monoclinic BCuSe3Sr (P21, #4)
functional: HSE06, of the electrons alone, at long wavelengths
birefringence: 0.428
RI: 2.295

hexagonal BK3Se3 (P63/m, #176), (10-12) face
functional: r2SCAN meta-GGA
E_surf: 0.22 J/m2